Relaxed structures from a DFT study of one H2O molecule in amorphous CaMgSi2O6

They can include metastable forms, forms that only their symmetry keeps from distorting, and reference structures, such as a clean host or a free molecule. Many lattices were held, and may come from another functional. Learned potentials proposed many of the starting structures, and made any amorphous part.

A cell of the film with one added H2O (11 Ca, 2 H, 11 Mg, 67 O and 22 Si atoms), relaxed in r2SCAN+rVV10:
113
Lattice="11.6196 -0.3585 -0.2594 -0.3562 11.3331 -0.1725 -0.2551 -0.1723 10.9692" pbc="T T T"
O 8.633 7.381 -0.098
O 10.854 9.024 -0.099
Si 3.258 5.053 -0.027
Mg 4.062 7.78 -0.029
O 11.059 6.449 0.092
Si 7.532 10.518 0.149
Ca 4.293 0.201 0.368
O 2.348 6.298 0.387
Si 10.138 7.728 0.529
O 2.885 9.321 0.545
O 6.119 11.111 0.582
Ca 10.786 -0.255 0.789
Si 1.655 2.583 0.759
O 4.461 4.971 1.058
O 2.403 1.313 1.353
O 8.731 4.877 1.419
O 8.384 9.942 1.382
Mg 0.812 6.233 1.646
O 7.978 2.283 1.7
O 1.112 3.711 1.802
O 9.894 7.703 2.149
Si 2.692 8.822 2.089
O 4.085 7.9 2.215
O 1.358 7.961 2.327
Mg 6.839 0.813 2.409
Si 8.022 3.789 2.372
Si 4.911 4.556 2.542
O 4.934 1.037 2.602
O 6.406 4.067 2.558
Mg 8.145 8.546 2.667
O 11.37 5.006 2.825
O 6.62 7.502 2.817
Mg 2.212 0.382 3.021
Mg 9.599 5.82 3.032
O 3.923 3.429 3.138
O 0.25 0.054 3.183
O 11.046 2.185 3.157
Si 0.321 3.88 3.232
O 2.717 10.03 3.157
Si 5.156 7.338 3.334
O 4.769 5.771 3.631
Si 4.465 2.026 3.78
O 8.686 4.11 3.824
Ca -0.005 9.042 3.755
O 6.597 11 3.819
Si 11.12 0.744 3.969
O 9.567 0.297 4.072
O 1.422 3.876 4.42
O 3.193 1.248 4.471
O 8.37 9.224 4.546
Si 7.979 10.848 4.633
O 9.743 6.972 4.735
Ca 4.361 10.552 4.736
O 4.777 8.08 4.758
O 5.583 2.328 4.899
O 1.295 8.307 5.362
H 1.703 7.379 5.506
Si 9.486 8.363 5.494
O 0.354 1.204 5.582
O 10.713 9.371 5.592
Ca 5.639 4.527 5.796
Si 1.524 4.674 5.842
Mg 2.135 1.896 5.934
Ca 9.099 4.694 5.95
O 2.208 6.098 5.941
O 7.285 6.104 6.097
H 0.932 8.555 6.23
O 8.114 0.098 6.27
Mg 6.655 1.443 6.316
Si 4.77 7.839 6.395
O -0.016 4.667 6.463
O 2.457 3.658 6.692
O 7.502 3.258 6.825
O 3.559 8.857 6.783
O 6.204 8.472 6.873
O 5.152 0.282 6.969
O 8.772 8.206 6.974
O 4.66 6.385 7.08
Si 7.386 7.344 7.071
Ca 0.076 11.136 7.3
O 2.633 0.848 7.545
O 5.282 3.673 7.902
Mg 2.814 6.126 7.901
Si -0.155 4.877 8.123
O 9.967 5.01 8.085
O 1.197 9.305 8.135
Si 4.104 0.411 8.196
Si 2.779 9.07 8.227
Si 6.791 3.136 8.307
Ca 8.398 -0.294 8.396
O 10.533 0.582 8.5
O 0.994 5.873 8.627
O 7.245 6.825 8.624
Ca 3.181 3.019 8.652
O 7.109 1.606 8.756
O 0.14 3.36 8.753
O 3.577 10.322 8.879
Mg 5.578 5.42 9.079
O 3.028 7.745 9.107
Si 10.822 1.937 9.326
O 4.338 1.365 9.48
O 3.67 5.124 9.498
O 7.086 4.089 9.6
O 7.087 9.248 9.863
O 9.609 2.7 10.027
Ca 0.74 7.789 9.959
Si 7.045 7.626 10.052
Ca 9.096 4.906 10.196
O 5.633 7.041 10.51
O 8.6 0.135 10.636
Mg 7.892 2.009 10.632
O 2.334 3.38 10.794
O 0.178 1.77 10.858

A cell of the film with one added H2O (11 Ca, 2 H, 11 Mg, 67 O and 22 Si atoms), relaxed in r2SCAN+rVV10:
113
Lattice="11.3417 0.0583 -0.0008 0.0587 11.3937 -0.252 0.0014 -0.2526 11.0166" pbc="T T T"
Ca 4.527 10.964 -0.234
Si 6.967 3.837 0.268
O 0.44 4.83 0.415
O 3.272 9.072 0.38
O 3.647 2.013 0.52
Ca 9.723 6.102 0.727
Ca 11.065 1.886 0.832
Si 4.081 7.727 0.865
Ca 8.194 0.038 1.038
O 7.454 6.857 0.971
O 10.626 8.43 0.979
O 5.595 3.661 1.09
O 8.189 4.299 1.312
Ca 1.22 9.504 1.282
Si 4.34 2.873 1.768
O 5.387 8.363 1.805
O 9.108 1.945 1.988
O 3.26 6.91 1.957
Mg 1.518 4.478 2.058
O 0.028 -0.031 2.201
Si 6.89 7.673 2.218
O 3.381 3.96 2.438
O 0.532 2.907 2.612
Si 8.515 3.289 2.57
O 7.975 8.807 2.572
O 4.763 1.558 2.664
Mg 9.91 8.521 2.78
O 6.992 0.093 2.922
O 10.12 6.526 2.925
O 2.424 9.662 3.307
O 7.115 3.254 3.383
Mg 4.273 8.935 3.52
Si 5.654 0.595 3.643
O 9.627 3.938 3.635
O 1.312 5.634 3.617
Mg 3.327 5.844 3.633
O 6.498 6.768 3.551
H 1.785 8.912 3.598
Si 10.93 0.057 3.751
O 0.425 8.188 3.792
O 9.871 10.301 3.762
H 2.052 10.449 3.836
Si 10.98 3 3.918
Si 0.037 6.589 3.937
Mg 7.885 10.162 3.965
O 5.004 10.682 4.039
O 10.36 1.512 4.363
O 0.873 11.244 4.581
O 3.573 7.556 4.731
Si 6.824 2.899 4.927
O 6.047 1.484 4.975
Si 6.805 7.148 5.148
O 6.827 8.775 5.132
O 0.315 3.384 5.303
O 3.415 4.947 5.433
Mg 9.366 4.887 5.492
O 10.937 6.296 5.49
O 5.843 3.956 5.648
O 8.01 6.257 5.726
Ca 0.121 9.367 5.724
O 8.177 3.026 5.777
O 7.841 11.086 5.772
Mg 5.853 10.38 5.898
Mg 0.43 1.493 6.091
O 5.574 6.723 6.165
Ca 1.371 5.128 6.277
Si 4.115 7.436 6.251
O 3.693 2.587 6.428
Si 4.374 4.077 6.355
O 9.424 8.793 6.467
Mg 8.888 1.434 6.682
O 4.47 9.037 6.659
Si 8.785 10.216 6.816
O 10.107 11.186 6.925
O 4.054 0.032 6.987
O 1.864 9.619 7.13
O 1.722 1.12 7.436
Si 3.279 1.42 7.441
Si 3.392 10.063 7.379
O 10.556 2.298 7.513
O 3.178 6.894 7.458
O 9.408 4.716 7.555
Ca 9.1 6.997 7.668
Ca 7.068 4.035 7.779
O 4.725 4.517 7.868
O 7.768 10.126 8.095
O 7.892 1.92 8.294
Si 10.336 3.651 8.347
O 0.443 4.316 8.681
Ca 0.197 0.034 8.904
O 3.748 1.711 8.982
O 3.578 10.087 8.962
Mg 3.764 5.691 9.068
O 7.3 7.743 9.072
Ca 2.149 8.286 9.174
Si 7.572 9.282 9.482
Si 8.633 1.888 9.711
O 10.234 7.099 9.651
O 9.618 3.263 9.79
O 1.95 6.169 9.767
O 6.903 4.583 10.029
O 0.329 9.386 9.984
O 2.605 3.78 10.112
Si 1.256 4.771 10.059
O 9.587 0.701 10.226
Si 2.769 2.151 10.207
O 1.372 1.392 10.323
Mg 6.562 6.487 10.322
O 9.013 9.383 10.303
Si 10.399 8.504 10.416
O 6.589 10.09 10.465
O 4.653 6.702 10.558
O 7.412 2.069 10.821

A cell of the film with one added H2O (11 Ca, 2 H, 11 Mg, 67 O and 22 Si atoms), relaxed in r2SCAN+rVV10:
113
Lattice="11.3417 0.0583 -0.0008 0.0587 11.3937 -0.252 0.0014 -0.2526 11.0166" pbc="T T T"
Ca 4.353 10.891 -0.025
Si 7.029 3.829 0.278
O 3.23 8.9 0.268
O 0.44 4.911 0.39
O 3.669 2.108 0.527
Ca 9.739 6.077 0.68
Si 4.08 7.642 0.836
Ca 11.139 1.632 0.87
Ca 8.061 0.11 0.997
O 7.472 6.779 0.951
O 10.788 8.443 0.968
O 5.654 3.721 1.103
O 8.269 4.252 1.315
Si 4.367 2.969 1.758
O 5.395 8.293 1.773
Ca 1.513 8.841 1.872
O 9.152 1.877 1.992
Mg 1.515 4.467 2.001
O 3.15 6.971 1.961
O 0.342 11.251 2.044
Si 6.909 7.594 2.182
O 2.867 10.876 2.169
H 1.932 11.278 2.163
O 3.406 4.064 2.415
O 0.56 2.872 2.53
Si 8.598 3.241 2.57
O 7.962 8.731 2.596
O 4.803 1.698 2.706
Mg 9.913 8.525 2.717
O 6.907 0.023 2.941
O 10.056 6.509 2.896
H 3.273 11.119 3.027
O 7.186 3.214 3.374
O 6.423 6.715 3.515
O 1.264 5.627 3.555
Mg 3.262 5.901 3.635
Si 5.62 0.655 3.65
O 9.697 3.89 3.651
Mg 4.801 8.87 3.692
O 9.855 10.31 3.668
Si 11.014 -0.017 3.792
O 0.381 8.143 3.771
Si 11.074 2.957 3.885
Si 11.315 6.611 3.91
Mg 7.911 10.15 3.956
O 4.824 10.811 4.031
O 10.439 1.477 4.321
O 3.568 7.704 4.698
O 0.867 11.149 4.682
Si 6.835 2.918 4.915
O 6.537 8.81 4.918
O 6.082 1.483 5.001
Si 6.722 7.162 5.099
O 0.494 3.3 5.231
O 3.405 5.028 5.42
Mg 9.294 4.927 5.469
O 10.901 6.222 5.459
O 5.84 4.003 5.575
O 7.978 6.366 5.679
Ca 0.204 9.292 5.723
O 8.166 3.048 5.795
O 7.798 11.014 5.808
Mg 5.788 10.529 5.911
Mg 0.453 1.445 6.074
O 5.516 6.779 6.145
Si 4.068 7.536 6.248
Si 4.386 4.15 6.316
Ca 1.343 5.075 6.277
O 3.724 2.651 6.404
O 9.398 8.791 6.392
Mg 8.903 1.439 6.673
O 4.468 9.112 6.714
Si 8.818 10.21 6.842
O 10.113 11.207 6.894
O 4.074 0.103 7.034
O 1.871 9.703 7.175
O 1.745 1.207 7.446
Si 3.298 1.508 7.448
O 10.545 2.361 7.43
O 3.131 6.965 7.433
O 9.354 4.756 7.542
Si 3.391 10.145 7.45
Ca 9.038 7.043 7.699
Ca 7.048 3.966 7.81
O 4.748 4.59 7.828
O 7.915 10.099 8.195
O 7.899 1.873 8.293
Si 10.309 3.683 8.307
O 0.411 4.359 8.649
Ca 0.236 0.038 8.865
O 3.777 1.831 8.972
Mg 3.736 5.743 9.022
O 3.536 10.193 9.033
O 7.229 7.769 9.1
Ca 2.059 8.375 9.22
Si 7.532 9.289 9.567
Si 8.661 1.871 9.704
O 9.613 3.26 9.744
O 1.925 6.214 9.705
O 10.106 7.114 9.708
O 0.136 9.414 9.736
O 6.979 4.548 10.02
Si 1.237 4.819 10.024
O 2.579 3.831 10.096
O 9.608 0.684 10.221
Si 2.784 2.204 10.206
O 1.408 1.409 10.32
Mg 6.576 6.431 10.302
Si 10.365 8.537 10.444
O 8.901 9.334 10.528
O 6.486 10.128 10.459
O 4.677 6.523 10.615
O 7.443 2.05 10.83

A cell of the film with one added H2O (11 Ca, 2 H, 11 Mg, 67 O and 22 Si atoms), relaxed in r2SCAN+rVV10:
113
Lattice="11.3417 0.0583 -0.0008 0.0587 11.3937 -0.252 0.0014 -0.2526 11.0166" pbc="T T T"
Ca 4.513 11.064 -0.21
O 0.371 4.543 0.214
Si 7.023 3.818 0.299
H 1.654 6.662 0.29
O 3.649 2.122 0.482
O 3.316 9.112 0.483
Ca 9.828 6.084 0.767
Ca 11.194 1.812 0.924
Si 4.284 7.876 0.907
Ca 8.156 0.116 0.976
O 7.569 6.769 0.979
O 10.492 8.454 1.012
O 5.645 3.665 1.117
O 1.447 6.738 1.265
O 8.231 4.242 1.375
Ca 1.207 9.289 1.536
O 5.663 8.495 1.628
Si 4.325 2.953 1.743
H 2.334 6.925 1.748
O 9.163 1.876 2.037
Mg 1.459 4.642 1.992
O 0.335 11.334 2.042
Si 6.992 7.625 2.181
O 3.386 4.103 2.348
O 3.663 7.204 2.255
O 4.666 1.617 2.643
O 0.513 3.071 2.608
Si 8.527 3.2 2.623
O 8.064 8.674 2.705
O 6.819 -0.008 2.827
Mg 9.957 8.515 2.855
O 10.25 6.461 3.059
O 7.105 3.067 3.393
Si 5.47 0.512 3.544
O 6.34 6.764 3.468
O 0.54 8.309 3.608
Mg 4.643 8.673 3.626
O 9.58 3.901 3.715
O 1.491 5.709 3.681
Mg 3.473 5.814 3.726
O 9.869 10.366 3.673
Si 11.048 0.029 3.806
Si 11.012 3.052 3.947
Si 0.261 6.727 3.918
Mg 7.895 10.207 3.883
O 4.71 10.632 3.864
O 10.507 1.531 4.343
O 0.851 11.166 4.739
O 5.911 1.297 4.938
Si 6.777 2.685 4.931
O 3.561 7.573 4.868
O 6.484 8.818 4.886
Si 6.732 7.2 5.052
Mg 9.548 5.326 5.202
O 0.375 3.473 5.304
O 3.502 4.929 5.484
O 8.062 6.472 5.523
O 11.175 6.587 5.506
O 5.858 3.828 5.626
Ca 0.225 9.254 5.721
O 7.824 10.972 5.729
O 8.077 2.72 5.815
Mg 5.75 10.488 5.799
Mg 0.482 1.497 6.064
O 5.63 6.714 6.179
Ca 1.452 5.191 6.263
Si 4.432 4.019 6.391
Si 4.165 7.429 6.361
O 9.396 8.709 6.358
O 3.697 2.557 6.459
Mg 8.898 1.277 6.715
O 4.535 9.012 6.786
Si 8.768 10.11 6.781
O 4.018 -0.021 6.973
O 10.066 11.069 7.009
O 1.89 9.542 7.219
O 9.419 4.764 7.262
Si 3.276 1.375 7.447
O 10.513 2.257 7.398
Si 3.41 10.02 7.447
O 1.714 1.132 7.479
O 3.263 6.843 7.575
Ca 8.988 7.008 7.702
Ca 7.13 3.851 7.761
O 4.82 4.465 7.892
O 7.721 9.978 8.023
Si 10.284 3.673 8.104
O 7.859 1.719 8.319
O 0.406 4.314 8.467
Ca 0.208 -0.026 8.919
O 3.805 1.609 8.981
O 3.573 10.087 9.03
Mg 3.774 5.584 9.117
O 7.235 7.725 9.158
Ca 2.158 8.272 9.252
O 9.483 3.368 9.525
Si 7.522 9.282 9.479
Si 8.678 1.895 9.677
O 10.17 7.1 9.68
O 1.871 6.074 9.768
O 2.597 3.73 9.86
Si 1.182 4.619 9.889
O 6.917 4.541 10.046
O 0.323 9.335 10.034
Si 2.782 2.119 10.141
O 9.703 0.803 10.256
O 1.41 1.343 10.312
O 8.984 9.431 10.267
Mg 6.572 6.418 10.368
Si 10.349 8.514 10.445
O 6.56 10.171 10.408
O 4.63 6.66 10.653
O 7.488 2.062 10.838

A cell of the film with one added H2O (11 Ca, 2 H, 11 Mg, 67 O and 22 Si atoms), relaxed in r2SCAN+rVV10:
113
Lattice="11.3417 0.0583 -0.0008 0.0587 11.3937 -0.252 0.0014 -0.2526 11.0166" pbc="T T T"
O 3.647 1.891 0.147
Si 6.833 3.833 0.179
O 3.334 9.268 0.341
O 0.401 4.869 0.372
Ca 9.687 6.025 0.627
Ca 10.996 1.748 0.754
Ca 8.263 11.326 0.824
O 7.497 6.859 0.855
O 10.903 8.429 0.912
O 5.447 3.621 0.978
Si 4.107 7.977 0.98
O 8.025 4.293 1.253
Si 4.251 2.638 1.47
O 5.536 8.434 1.776
O 8.976 1.937 1.898
Ca 1.434 9.27 1.852
O 0.075 11.269 1.853
Mg 1.427 4.333 2.005
Si 7.015 7.692 2.108
O 3.165 3.513 2.198
O 4.785 1.296 2.257
O 3.203 7.744 2.327
O 8.077 8.832 2.446
O 0.303 2.873 2.501
Si 8.348 3.26 2.491
Mg 9.979 8.502 2.646
H 4.14 4.613 2.704
O 10.048 6.494 2.834
O 6.967 0.008 2.965
O 4.496 5.478 3.048
H 5.461 5.507 3.146
O 6.929 3.232 3.29
O 1.277 5.632 3.421
O 6.683 6.754 3.446
Si 5.548 0.518 3.482
O 9.429 3.881 3.604
Mg 4.593 8.808 3.623
Si 10.907 -0.01 3.653
O 0.426 8.115 3.699
O 9.862 10.233 3.66
Si 10.778 2.911 3.819
Si 11.32 6.589 3.831
Mg 3.009 6.401 3.927
Mg 7.93 10.119 3.925
O 4.768 10.703 3.883
O 10.204 1.408 4.241
O 0.839 11.194 4.458
O 5.789 1.487 4.813
Si 6.568 2.918 4.832
O 6.576 8.845 4.829
Si 6.799 7.226 5.048
O 3.496 7.952 5.019
O 0.149 3.258 5.186
Mg 9.249 4.931 5.417
O 10.916 6.17 5.373
O 5.575 4.017 5.485
O 3.163 5.302 5.634
Ca 0.31 9.327 5.602
O 7.893 3.016 5.734
O 8.012 6.405 5.681
Mg 5.751 10.611 5.741
O 7.783 11.04 5.769
Mg 0.162 1.33 6.004
O 5.571 6.837 6.067
O 3.347 2.825 6.228
Si 4.171 4.263 6.305
Ca 1.127 4.813 6.332
O 9.478 8.81 6.262
Si 4.235 7.702 6.451
Mg 8.726 1.462 6.619
Si 8.883 10.22 6.719
O 10.148 11.268 6.713
O 3.947 0.214 6.806
O 4.685 9.292 6.833
O 1.974 9.642 7.084
Si 3.071 1.564 7.194
O 1.55 1.146 7.271
O 10.382 2.361 7.427
Si 3.427 10.258 7.374
O 9.275 4.762 7.495
Ca 9.074 7.082 7.65
Ca 6.908 4.015 7.742
O 4.633 4.565 7.821
O 3.538 7.192 7.793
O 8.11 10.056 8.136
O 7.755 1.882 8.244
Si 10.178 3.679 8.308
O 3.576 1.949 8.684
O 0.304 4.318 8.657
Ca 0.146 0.022 8.819
O 3.498 10.445 8.952
Mg 3.709 5.724 9.143
O 7.237 7.779 9.058
Ca 2.221 8.454 9.246
Si 7.656 9.28 9.498
O 1.837 6.231 9.646
O 0.193 9.359 9.639
Si 8.507 1.861 9.66
O 9.447 3.277 9.734
O 10.144 7.042 9.675
Si 2.657 2.216 9.981
O 6.727 4.612 9.971
Si 1.168 4.83 9.997
O 2.545 3.863 10.055
O 9.482 0.687 10.161
O 1.232 1.532 10.156
Mg 6.449 6.53 10.301
Si 10.458 8.466 10.386
O 6.648 10.169 10.378
O 9.001 9.268 10.478
O 7.275 2.07 10.743
Ca 4.603 10.834 10.747
O 4.524 6.679 10.815

A cell of the film with one added H2O (11 Ca, 2 H, 11 Mg, 67 O and 22 Si atoms), relaxed in r2SCAN+rVV10:
113
Lattice="11.9665 0.1064 -0.1152 0.1009 10.9132 -0.0262 -0.1137 -0.0254 11.558" pbc="T T T"
H 11.585 3.406 -0.033
Ca 7.173 3.646 -0.012
Ca 3.42 0.993 0.139
O 10.821 7.604 0.09
O 8.776 1.539 0.346
O 11.907 2.641 0.52
O 2.109 6.447 0.723
Si 10.342 8.997 0.744
H 11.143 2.198 0.933
O 5.51 2.045 1.044
O 8.831 5.028 1.063
O 3.238 3.261 1.204
Si 5.086 8.797 1.189
Si 1.159 9.762 1.254
O 4.393 10.235 1.451
O 5.683 4.637 1.622
O 11.551 9.7 1.565
O 1.662 0.278 1.703
Si 4.777 3.32 1.749
O 4.273 7.531 1.732
O 9.152 8.729 1.822
Mg 5.914 0.396 1.901
O 6.528 9.048 1.94
Si 8.911 1.462 2.003
Si 2.69 7.16 2.048
O 1.967 8.663 2.197
O 7.868 0.198 2.374
O 8.239 2.895 2.44
Ca 1.39 2.419 2.465
Si 8.961 4.423 2.539
O 10.33 1.223 2.621
Si 7.953 9.438 2.609
O 10.526 4.242 2.979
O 4.83 3.188 3.423
O 2.476 6.377 3.4
Mg 6.124 4.918 3.604
Ca 3.001 10.201 3.703
O 5.356 0.611 3.792
O 8.207 5.133 3.793
O 2.92 1.612 4.206
O 7.835 9.192 4.168
Si 4.499 1.871 4.336
O 0.354 2.735 4.43
O 5.867 6.627 4.383
Si 11.041 3.783 4.462
O 4.616 8.928 4.643
Ca 10.735 0.83 4.846
Mg 6.197 10.072 4.844
Mg 1.989 7.133 5.058
O 9.906 2.999 5.332
O 11.422 5.151 5.282
Ca 7.945 7.109 5.284
Si 4.949 7.506 5.333
O 1.931 9.001 5.349
O 6.404 4.143 5.435
O 0.898 0.487 5.703
Mg 8.32 4.043 5.666
Mg 1.781 2.188 5.825
O 4.838 2.128 5.901
O 11.406 9.589 5.894
O 3.699 6.717 6.04
Si 1.013 9.921 6.295
O 1.835 4.188 6.371
O 9.254 8.265 6.546
Si 5.976 3.097 6.563
Si 0.541 5.123 6.603
O 6.027 7.929 6.581
O 9.318 0.13 6.653
O 0.973 6.663 6.722
O 6.298 10.52 6.711
Mg 3.51 4.975 6.934
Si 10.094 9.59 6.91
O 7.34 2.419 7.089
O 8.671 5.251 7.204
Si 5.702 9.247 7.523
Mg 7.667 0.533 7.592
O 2.38 1.844 7.721
O 5.06 3.902 7.678
O 4.134 9.313 7.842
O 11.663 4.83 7.875
O 1.465 9.835 7.872
Ca 10.459 7.067 7.994
Ca 2.557 7.702 8.095
Ca 9.649 2.72 8.307
O 10.662 9.304 8.398
Mg 3.078 0.04 8.537
O 11.75 1.952 8.596
O 6.523 5.834 8.73
Si 8.104 5.383 8.752
O 3.801 5.77 8.781
O 6.552 9.292 8.93
Si 1.363 2.105 8.958
Si 5.202 4.95 8.991
O 8.574 0.842 9.345
Si 0.344 4.826 9.526
O 8.985 6.495 9.527
O 1.539 3.673 9.607
O 8.252 3.992 9.582
O 0.984 6.32 9.613
Ca 0.002 10.552 9.629
O 4.562 0.044 9.998
O 1.872 0.973 10.016
Si 5.827 9.893 10.263
O 5.154 4.17 10.376
O 11.203 4.713 10.533
Si 8.448 0.27 10.823
Ca 3.098 4.893 11.048
O 7.047 10.603 11.145
Mg 9.741 5.864 11.207
Mg 0.639 7.318 11.246
O 5.298 8.621 11.157
O 9.701 10.071 11.184
O 1.112 9.253 11.26

A cell of the film with one added H2O (11 Ca, 2 H, 11 Mg, 67 O and 22 Si atoms), relaxed in r2SCAN+rVV10:
113
Lattice="11.9665 0.1064 -0.1152 0.1009 10.9132 -0.0262 -0.1137 -0.0254 11.558" pbc="T T T"
Ca 3.462 1.002 0.133
Ca 7.1 3.662 0.068
H 11.699 3.891 0.051
O 10.803 7.528 0.072
O 8.899 1.508 0.347
O 2.131 6.468 0.716
Si 10.337 8.938 0.707
O 5.526 2.059 1.085
O 0.122 3.595 1.058
O 8.81 5.037 1.087
O 3.231 3.21 1.248
Si 5.116 8.827 1.183
Si 1.155 9.748 1.188
O 11.554 9.657 1.504
O 4.426 10.265 1.468
O 1.645 0.281 1.586
H 11.445 4.054 1.603
O 5.652 4.637 1.686
O 4.299 7.565 1.722
Si 4.759 3.31 1.804
O 9.163 8.688 1.805
Mg 5.969 0.414 1.925
O 6.558 9.072 1.929
Si 9.012 1.447 2.002
Si 2.719 7.186 2.033
O 1.987 8.689 2.152
O 7.932 0.191 2.352
O 8.275 2.864 2.416
Ca 1.37 2.319 2.484
Si 8.915 4.411 2.557
Si 7.992 9.44 2.595
O 10.382 1.205 2.713
O 10.497 4.289 2.986
O 2.51 6.433 3.401
O 4.81 3.181 3.477
Ca 3.077 10.177 3.643
Mg 6.087 4.905 3.665
O 5.41 0.626 3.815
O 8.157 5.088 3.818
O 2.933 1.548 4.227
O 7.871 9.188 4.152
Si 4.507 1.845 4.372
O 0.358 2.77 4.423
O 5.874 6.644 4.38
Si 11.044 3.815 4.465
O 4.671 8.964 4.643
Ca 10.701 0.858 4.92
Mg 6.266 10.091 4.868
Mg 2.037 7.201 5.054
O 11.463 5.205 5.225
Ca 7.968 7.091 5.201
O 9.903 3.051 5.324
Si 4.991 7.544 5.341
O 1.974 9.077 5.312
O 6.36 4.176 5.516
O 0.847 0.539 5.77
Mg 1.786 2.203 5.827
Mg 8.29 3.987 5.789
O 4.827 2.112 5.939
O 11.445 9.557 5.862
O 3.738 6.772 6.055
O 1.891 4.204 6.297
Si 1.028 9.947 6.28
Si 0.602 5.147 6.529
O 9.338 8.137 6.468
Si 5.941 3.095 6.62
O 6.085 7.973 6.569
O 9.383 10.913 6.562
O 1.046 6.675 6.707
O 6.339 10.563 6.732
Si 10.116 9.494 6.847
Mg 3.535 5.009 6.901
O 7.333 2.448 7.119
O 8.651 5.208 7.316
Si 5.745 9.28 7.526
Mg 7.745 0.573 7.593
O 2.357 1.855 7.741
O 5.005 3.865 7.739
O 11.714 4.795 7.765
O 4.173 9.329 7.842
O 1.489 9.829 7.857
Ca 10.408 6.99 8.024
Ca 2.59 7.722 8.102
O 10.659 9.228 8.351
Mg 3.096 0.05 8.532
O 11.726 1.91 8.647
Ca 9.703 2.912 8.663
O 6.401 5.863 8.715
Si 7.985 5.453 8.806
O 3.71 5.746 8.786
O 6.59 9.312 8.936
Si 1.339 2.071 8.981
Si 5.112 4.944 9.031
O 8.644 0.875 9.354
Si 0.281 4.774 9.446
O 8.842 6.605 9.544
Ca 11.951 10.595 9.453
O 1.471 3.639 9.647
O 0.876 6.26 9.648
O 8.119 4.115 9.727
O 4.593 0.079 9.982
O 1.87 0.952 10.037
O 10.957 4.588 10.241
Si 5.86 9.931 10.255
O 5.079 4.195 10.432
Si 8.498 0.267 10.82
Ca 2.991 4.818 11.101
Mg 9.624 5.841 11.148
O 9.695 9.999 11.135
O 7.073 10.655 11.133
O 5.318 8.666 11.151
O 1.105 9.212 11.202
Mg 0.628 7.296 11.251

A cell of the film with one added H2O (11 Ca, 2 H, 11 Mg, 67 O and 22 Si atoms), relaxed in r2SCAN+rVV10:
113
Lattice="11.9665 0.1064 -0.1152 0.1009 10.9132 -0.0262 -0.1137 -0.0254 11.558" pbc="T T T"
Ca 3.457 1.025 0.144
Ca 7.087 3.705 0.067
O 10.822 7.514 0.108
O 8.927 1.486 0.338
O 2.273 6.661 0.573
Si 10.328 8.923 0.725
O 5.54 2.092 1.085
O 8.809 5.051 1.104
O 3.238 3.234 1.24
Si 1.109 9.809 1.187
Si 5.111 8.896 1.259
O 11.522 9.67 1.537
O 4.416 10.334 1.517
O 1.577 0.356 1.553
O 5.65 4.679 1.677
Si 4.766 3.346 1.791
O 9.148 8.676 1.82
O 0.786 4.564 1.86
O 4.318 7.654 1.885
Mg 5.994 0.458 1.952
Si 9.045 1.456 1.993
Si 2.722 7.296 1.974
O 6.557 9.155 1.979
H 11.834 4.771 2.078
O 1.982 8.777 2.154
O 7.978 0.207 2.374
O 8.28 2.858 2.396
H 1.336 5.229 2.356
Ca 1.338 2.374 2.512
Si 8.92 4.4 2.559
Si 8.01 9.461 2.63
O 10.43 1.25 2.694
O 10.495 4.244 3.003
O 2.317 6.398 3.23
O 4.838 3.227 3.467
Mg 6.105 4.929 3.661
Ca 3.002 10.212 3.749
O 5.459 0.677 3.845
O 8.163 5.066 3.829
O 2.954 1.61 4.166
O 7.89 9.203 4.186
O 5.898 6.691 4.332
Si 4.526 1.89 4.355
O 0.318 2.691 4.488
Si 11.016 3.763 4.491
O 4.667 8.998 4.666
Ca 10.765 0.835 4.908
Mg 6.276 10.114 4.887
Mg 2.015 7.066 4.997
O 11.471 5.154 5.225
Ca 7.97 7.073 5.226
O 9.867 3.009 5.337
Si 4.999 7.556 5.314
O 1.992 8.915 5.353
O 6.337 4.223 5.542
O 1.018 0.414 5.603
Mg 1.815 2.16 5.814
Mg 8.275 3.976 5.81
O 11.464 9.571 5.85
O 4.794 2.157 5.934
O 3.747 6.71 5.955
O 1.909 4.169 6.265
Si 1.068 9.873 6.253
Si 0.604 5.084 6.54
O 9.376 8.11 6.45
Si 5.928 3.114 6.625
O 6.067 7.949 6.575
O 9.413 10.895 6.556
O 1.051 6.612 6.694
Si 10.137 9.471 6.84
O 6.37 10.537 6.768
Mg 3.55 4.98 6.88
O 7.321 2.443 7.085
O 8.635 5.232 7.314
Si 5.744 9.256 7.542
Mg 7.778 0.586 7.572
O 2.346 1.824 7.723
O 5.008 3.857 7.77
O 11.72 4.732 7.767
O 4.165 9.331 7.817
O 1.49 9.823 7.84
Ca 10.408 6.949 8.033
Ca 2.597 7.715 8.011
O 10.681 9.189 8.339
Mg 3.095 0.032 8.544
O 11.731 1.876 8.611
Ca 9.724 2.911 8.748
O 3.703 5.765 8.741
O 6.393 5.889 8.721
Si 7.972 5.451 8.813
Si 1.339 2.05 8.971
Si 5.102 4.972 9.033
O 6.545 9.242 8.975
O 8.657 0.846 9.35
Ca 11.935 10.593 9.431
Si 0.242 4.719 9.472
O 8.852 6.57 9.575
O 1.462 3.607 9.652
O 8.058 4.087 9.698
O 0.824 6.213 9.661
O 4.58 0.057 9.995
O 1.872 0.936 10.029
O 10.905 4.525 10.221
Si 5.843 9.91 10.285
O 5.046 4.247 10.445
Si 8.5 0.244 10.819
Ca 2.953 4.84 11.082
O 9.683 9.964 11.136
O 7.071 10.649 11.133
Mg 9.677 5.802 11.169
Mg 0.627 7.337 11.203
O 5.296 8.682 11.23
O 1.043 9.262 11.208
